Computed values

crystal & system & theory & remark & result \\
\hline
underdense amorphous InGaZnO4 of density 5.24 g/cm³ & O atom (bonded to 2 Ga and 1 Zn at 1.84 to 2.01 Å), pristine, quenched model 8 & r2SCAN with semicore states & such values missed their lab check; a learned potential made the glass & nuclear quadrupole coupling constant C_Q of ¹⁷O -5.00 MHz \\
amorphous Ga-Zn oxide (Ga:Zn = 1:5) & O atom (bonded to 1 Ga and 3 Zn; 2.68 Å from the defect) at an O vacancy holding two H (charge 0; as two H on metals; the missing O was bonded to 2 Ga and 1 Zn; nearest metals Ga at 1.7 Å, Zn at 1.9 Å, Ga at 2.9 Å, Zn at 3.4 Å and Zn at 3.6 Å) & DFT (r2SCAN) & such values missed their lab check; a learned potential made the glass; includes a lasting rearrangement of the glass & nuclear quadrupole coupling constant C_Q of ¹⁷O 4.22 MHz; EFG asymmetry parameter η 0.83 \\